DFT results

- Hf(CH3NCH2)(N(CH3)2) adsorbed on Si-terminated HfSi(210) (axes b < c < a): rev-vdW-DF2 (remark: this method missed its lab check) formation energy referenced to solid Hf and gas-phase CH4, NH3 and H2 1.61 eV
- hexagonal MoAl5 (P6322): optB88-vdW//rev-vdW-DF2 enthalpy of formation at 298 K (harmonic approximation) -0.232 eV/atom
- a 6-atom Ag cluster on bare TiC(100), unreacted with the surface: r²SCAN+rVV10 (remark: this method missed its lab check) energy of the heaped or upright form less the flat-lying form -0.23 eV
- dissociation step O2(a) → 2 O(a) on Rh(111) bearing an adlayer of 1.9 EtCp per square nanometre, simulation cell of 1.57 nm² in the surface plane: optB88-vdW//rev-vdW-DF2 (remark: the same calculation in rev-vdW-DF2 missed its lab check on clean surfaces' barriers) activation barrier relative to the adsorbed reactant 0.05 eV, E_a of the reverse step, with the products adsorbed apart as the reference 2.39 eV
- diamond cubic Si (Fd-3m), vacancy of Si, in its lowest form at each charge: hybrid DFT (HSE06) (remark: the spin is unsure) formation energy relative to the unstrained crystal at -1.5% hydrostatic volume strain, defect charge 0 -231 meV, formation energy relative to the unstrained crystal at +1.5% hydrostatic volume strain, defect charge 0 198 meV, E_f(ε) − E_f(0) for charge state q = 0, biaxial strain ε = -2% in the (001) plane, most favorable orientation -965 meV, E_f(ε) − E_f(0) for charge state q = 0, biaxial strain ε = +2% in the (001) plane, most favorable orientation 68 meV, strain-induced shift in formation energy for the lowest-energy defect orientation, uniaxial stress along [110], -1% strain, q = 0 -211 meV, strain-induced shift in formation energy for the lowest-energy defect orientation, uniaxial stress along [110], +1% strain, q = 0 19 meV
- hexagonal gallium nitride, Na incorporated on the Ga sublattice (NaGa), net magnetization 1 μB (q = -1), 0 μB (q = -2): DFT (r2SCAN) ΔQ (-1/-2) 1.17 amu^½ Å, max. atomic displacement, -1/-2 0.07 Å
- missing oxygen atom in amorphous In-Zn oxide with an In-to-Zn atomic ratio of 2:1, number of atoms: 168, sample index: 2, Fermi level: CBM, reference: ½O2: DFT (r2SCAN) (remark: a learned potential made the glass; not checked against measurements; the neutral vacancy may ionise in a larger cell) site-minimum formation energy, charge 0 2.57 eV
- an adatom of S on free-standing monolayer 1T-ZrS2: hybrid DFT (HSE06) (remark: one charge is never the lowest in HSE06 (negative U); such values missed their lab check) charge-state transition level (-/2-) referenced to the VBM 1.39 eV, charge-state transition level (-/2-) under the CBM 0.67 eV, ε(-1/-2) vs. vacuum -5.72 eV
- zinc-blende gallium arsenide (F-43m), As vacancy, charge state +1: PBEsol (partly with r²SCAN force constants) + T-matrix (remark: not checked against measurements; the defect's scattering is probably a little low; a weak resonance can come from the cell's size; a lower structure may have been missed; this charge state may not be the stable one) resonance frequency for phonon scattering 1.3 THz
- (2×2)-O/Ru(0001) (0.25 ML, hcp hollow), Cl atom (bonded to B, and to Ru of the surface) of intact adsorbed BCl3, 0.99 nm⁻² coverage: RPBE ΔSCF on r²SCAN+rVV10 geometries (remark: its lab check passed, but had no case like this; at best metastable, as a reacted form is lower) chlorine 2p3/2 electron binding energy below the Fermi level after calibration against a single experimental peak 199.01 eV
- the reaction AlBrCl* → AlCl* + Br* on Al-terminated Al3Ta(110): harmonic transition-state theory on RPBE//rev-vdW-DF2 log10(k_1/s⁻¹), forward step, T = 200 °C 7.2, log10(k_1/s⁻¹), forward step, T = 300 °C 8.2, log10(k_1/s⁻¹), forward step, T = 400 °C 8.8, log10 of the reverse rate coefficient in s⁻¹ per surface site at 300 °C, for unit coverages of the reacting species 11.5
- B-doped wurtzite Al0.75Sc0.25N with B on 8.33% of cation sites, (0001) film, -1% epitaxial strain, one Al32Sc12B4N48 SQS supercell: r²SCAN+rVV10 (remark: not checked against measurements) ε_⊥^S (static, E ⊥ c) 9.70, clamped static relative permittivity along the c axis 11.69
- gaseous GaMe(NHtBu), name: (tert-butylamido)(methyl)gallium: ωB97X-D3(BJ) Hirshfeld atomic charge of Ga 0.31 e, charge on the methyl ligand from Hirshfeld population analysis -0.14 e, Hirshfeld charge on the tert-butylamido ligand -0.18 e, spin population (Hirshfeld) of the gallium atom 0.73, methyl Hirshfeld spin population 0.16, Hirshfeld spin population on the tert-butylamido ligand 0.11
- bare (100) face of MgO, N atom (bonded to 2 C and Zr, and to Mg of the surface; one of 3 alike) of intact adsorbed Zr(NEtMe)4, 0.71 nm⁻² coverage: r²SCAN ΔSCF on r²SCAN+rVV10 geometries (remark: not checked against measurements) N 1s binding energy minus that of N bonded to 2 C and Zr in gas-phase Zr(NEtMe)4 -0.33 eV, initial-state part of the N 1s shift (relative to N bonded to 2 C and Zr in gaseous Zr(NEtMe)4) 0.46 eV, final-state (screening) part of the N 1s shift (relative to N bonded to 2 C and Zr in gaseous Zr(NEtMe)4) -0.79 eV
- CH3C(CH2)OH on MnP-type RhSi(011), Si-terminated, in the b < a < c axis setting: detailed balance with unit sticking on optB88-vdW//rev-vdW-DF2 (remark: the same calculation in rev-vdW-DF2 missed its lab check on binding energies) log10(k_d/s⁻¹) for desorption at 200 °C 5.6, log10(k_d/s⁻¹) for desorption at 300 °C 7.5, log10(k_d/s⁻¹) for desorption at 400 °C 8.9
- cubic niobium (Nb) (Im-3m), free-standing [100] nanowire (d = 1.52 nm), 33 atoms per period: RPBE on rescaled r²SCAN geometries (remark: functionals differ widely on its moments; its moments gain little, and may vanish with more k-points) largest local magnetic moment on any atom 0.00 μB
- an O vacancy holding one H in amorphous In-Ga-Zn oxide (In:Ga:Zn = 2:1:2): DD-PBE0 (remark: a learned potential made the glass; not checked against measurements) σ of the lowest single-hop E_m over sites (H transfer from metal to metal, charge +1) 0.88 eV
- beta-silicon nitride, O interstitial adjacent to a H interstitial (O_i–H_i), total magnetization (μB): 1 for q = 0, 0 for q = -1, metastable minimum for q = -1: HISS (remark: one charge is never the lowest (negative U); such barriers missed their lab check, and real ones can be far lower) electron capture barrier from Marcus theory (initial charge state 0) 1.83 eV, Marcus barrier for valence-band hole capture by the -1 charge state 0.01 eV
- atomic N adsorbed on diamond(100)-(2×1), with one H on each dimer atom, coverage 0.99 per nm²: r²SCAN+rVV10 (remark: at best metastable, as a reacted form is lower in r2SCAN+rVV10) nearest nonbonded approach of adsorbate N to surface H 2.65 Å
- Cl loss from SiH2Cl* to give SiH2* and Cl* on the Si-terminated (10-11) facet of hexagonal-phase MoSi2: rev-vdW-DF2 (remark: not checked against measurements; a pose with a barely broken bond is lower) ΔE of reaction with adsorbates at infinite separation -0.54 eV
- S impurity in the (111) Σ7 twist grain boundary of FCC Cu, 1 solute atom per 1.16 nm²: DFT-PBEsol (remark: the same calculation in r2SCAN missed its lab check) lowest segregation energy, referenced to a substitutional site in bulk Cu (negative values favour segregation) -0.49 eV
- added Si atom in a-Ta50C25N25, relaxed from the largest voids, site-averaged: DFT (r2SCAN) (remark: this method missed its lab check; a learned potential made the glass; other atoms move most in some hops; some hops don't start from their lowest state; the glass settled further at some sites; single hops understate the barrier to diffusion) lowest hopping barrier (single jump) 1.74 eV, transition-state solution energy for the easiest hop, relative to bulk silicon 2.41 eV
- short-circuited Mo(110)/Hf0.5Zr0.5O2(001)/Mo(110) capacitor with a polar Pca2_1 film, 8 cation planes thick, ordered alloy, bcc Mo strained to fit the film, abrupt single-domain model, polarization counted from cubic fluorite, with Ta in place of all the outermost cations and 1/2 O added for each outermost cation at its top interface, at the top electrode: LDA on r²SCAN+rVV10 geometries (remark: the same calculation in r2SCAN+rVV10 missed its lab check; includes any change in the interface's bonding) electron barrier change ΔΦ_n upon polarization switching (away from the electrode minus toward it) 0.71 eV
- electron-induced loss of a singly charged chlorine cation from gas-phase WOCl4(AsH3) leaving neutral WOCl3(AsH3) and 2 free electrons: B2GP-PLYP-D3(BJ)//ωB97X-D3(BJ) (remark: not checked against measurements) thermochemical onset at 0 K 15.57 eV